## ScTe (P63/mmc)
SCAN results
density of states within about 0.2 eV of the Fermi level: 0.587 states/eV per atom